First-principles data

formula & symmetry & system & theory & remark & result & experimental value \\
\hline
LaPt₄Ge₁₂ & Im3̄, no. 204 & neutral interstitial H, 34-atom supercell & HISS & - & electronic DOS in a window of about ±0.4 eV centered on the Fermi energy 0.368 states/eV per atom & - \\
Ir2CoNiAl4 & P4/mmm & - & DFT (LDA) & - & electronic DOS in a window of about ±0.4 eV centered on the Fermi energy 0.430 states/eV per atom; largest local spin magnetic moment μ_spin 0.003 Bohr magnetons & - \\
Cu2Sb-type MnAlGe & P4/nmm, no. 129 & - & LDA+SOC & - & electronic DOS in a window of about ±0.4 eV centered on the Fermi energy 0.597 states/eV per atom; largest local spin magnetic moment μ_spin 2.002 Bohr magnetons & ordered moment 1.7 μB (Cu2Sb type, for Mn, M(I) site) \\
TiSn₂PtS₈ & P2/m, no. 10 & - & r2SCAN+D3(BJ)-ATM+SOC & - & electronic DOS in a window of about ±0.4 eV centered on the Fermi energy 0.163 states/eV per atom & - \\
Ga₇AlN₅As₃ & P3m1, no. 156 & Sn dopant on a Ga site (next to 1 N), 1/14 substitution & DFT-PBEsol & - & electronic DOS in a window of about ±0.4 eV centered on the Fermi energy 0.091 states/eV per atom & - \\
Pt₂Si & I4/mmm, no. 139 & - & hybrid DFT (HSE06) & - & electronic DOS in a window of about ±0.4 eV centered on the Fermi energy 0.205 states/eV per atom; G_VRH 82.76 GPa; Young's modulus E in the Hill approximation 221.8 GPa; C11 333.9 GPa; C12 224.6 GPa; C13 171.3 GPa & - \\
TaWMo₂Co₁₂ & P6̄m2, no. 187 & Re dopant on a Mo site, 1/6 substitution & DFT (r2SCAN) & - & electronic DOS in a window of about ±0.4 eV centered on the Fermi energy 0.659 states/eV per atom; degree of spin polarisation around EF -4.36 %; net μ_spin per cell 20.19 Bohr magnetons; largest local spin magnetic moment μ_spin 0.834 Bohr magnetons & - \\
Nb₃Mn₈Ir & P3m1, no. 156 & neutral Nb on the Mn site (site 1 of 4), 36-atom supercell & DFT-PBEsol & - & electronic DOS in a window of about ±0.4 eV centered on the Fermi energy 1.219 states/eV per atom & - \\
ordered Hf₀.₂₅Zr₀.₇₅Bi & Pmmn, no. 59 & Na dopant on a Hf site, 1/4 substitution & DFT-PBEsol & - & electronic DOS in a window of about ±0.4 eV centered on the Fermi energy 0.588 states/eV per atom & - \\
La₂Ni₃RhGe₄ & C222, no. 21 & Al dopant on a Ge site (site 1 of 3), 1/12 substitution & r2SCAN+SOC & - & electronic DOS in a window of about ±0.4 eV centered on the Fermi energy 0.580 states/eV per atom & - \\
In₇As₂Sb₅ & C2/m, no. 12 & neutral Sb monovacancy (site 2 of 3), 42-atom supercell & DFT (LDA) & - & electronic DOS in a window of about ±0.4 eV centered on the Fermi energy 0.532 states/eV per atom & - \\
Ta₃Cu₂ & I4/mmm, no. 139 & neutral Cu monovacancy, 25-atom supercell & DFT-PBEsol & - & electronic DOS in a window of about ±0.4 eV centered on the Fermi energy 0.588 states/eV per atom & - \\
Al₄Zr₂C₅ & R3̄m, no. 166 & Bi dopant on a Zr site, 1/6 substitution & DFT (r2SCAN) & - & electronic DOS in a window of about ±0.4 eV centered on the Fermi energy 0.200 states/eV per atom & - \\
Mn₃FeSe₄F₄ & P3m1, no. 156 & - & r2SCAN+rVV10 & - & electronic DOS in a window of about ±0.4 eV centered on the Fermi energy 0.464 states/eV per atom; degree of spin polarisation around EF 7.97 %; largest local spin magnetic moment μ_spin 4.116 Bohr magnetons & - \\
Mn5Si3-type Ti₅Si₃ & - & Co dopant on a Si site, 1/12 substitution & SOGGA11 & - & electronic DOS in a window of about ±0.4 eV centered on the Fermi energy 0.899 states/eV per atom & - \\
Mg₃Y₃IrAgCu & P3, no. 143 & neutral Mg monovacancy, 27-atom supercell & DFT (r2SCAN) & - & electronic DOS in a window of about ±0.4 eV centered on the Fermi energy 0.711 states/eV per atom & - \\
YNpSb₂ & P4/mmm, no. 123 & - & BEEF-vdW & - & electronic DOS in a window of about ±0.4 eV centered on the Fermi energy 1.189 states/eV per atom; degree of spin polarisation around EF 86.82 %; largest local spin magnetic moment μ_spin 3.822 Bohr magnetons & - \\
Au₄In₃Sb₃ & P3m1, no. 156 & Cd dopant on an Au site (site 3 of 4), dopant: Cd, 25% & DFT-PBEsol & - & electronic DOS in a window of about ±0.4 eV centered on the Fermi energy 0.415 states/eV per atom & - \\
CoNiCu₂ & P3m1, no. 156 & Pd dopant on a Co site, dopant: Pd, 25% & N12 & - & electronic DOS in a window of about ±0.4 eV centered on the Fermi energy 0.887 states/eV per atom; degree of spin polarisation around EF -54.93 %; net μ_spin per cell 6.171 Bohr magnetons; largest local spin magnetic moment μ_spin 1.520 Bohr magnetons & - \\
Cs₂AgPbCl₆ & I4/m, no. 87 & neutral Ag on the Pb site, 40-atom supercell & DFT (r2SCAN) & - & electronic DOS in a window of about ±0.4 eV centered on the Fermi energy 0.210 states/eV per atom & - \\
Mo₂VReS₈ & Cm, no. 8 & - & HISS & - & electronic DOS in a window of about ±0.4 eV centered on the Fermi energy 0.225 states/eV per atom & - \\
alpha-Cu₃V₂O₈ & P1̄, no. 2 & Ru dopant on a Cu site (5-fold site), 1/6 substitution & DFT-PBEsol & doubtful: the moment doesn't fit the electron count, so bands are partly filled on this k-mesh & electronic DOS in a window of about ±0.4 eV centered on the Fermi energy 0.447 states/eV per atom; degree of spin polarisation around EF -27.05 %; net μ_spin per cell 2.706 Bohr magnetons; largest local spin magnetic moment μ_spin 0.418 Bohr magnetons & - \\
ZrCu2Sn & P63/mmc & neutral Sn vacancy, 32-atom cell & DFT-PBEsol & - & electronic DOS in a window of about ±0.4 eV centered on the Fermi energy 0.291 states/eV per atom & - \\
Ag₂GeTe₃ & Cm, no. 8 & neutral Ag on the Ge site, 30-atom supercell & DFT (r2SCAN) & - & electronic DOS in a window of about ±0.4 eV centered on the Fermi energy 0.364 states/eV per atom & - \\